Computed values

According to PET-OMAD-S (machine-learned potential), GePb4C in P3m1 has a V/N of 26.6 Å³/atom.
According to r²SCAN+rVV10, Cr2GeO4F2 in Pnma (remark: not the ground state) has an electron effective mass m* of 1.42 m0.
At the GGA-PBE level, RbAu in Pm-3m (+2.25% biaxial strain in the (001) plane, other dimensions held) shows a mean high-frequency relative permittivity of 5.024.
According to r²SCAN+D3(BJ), InGa3Se4 in P3m1 has a ΔEf of -0.66 eV atom⁻¹.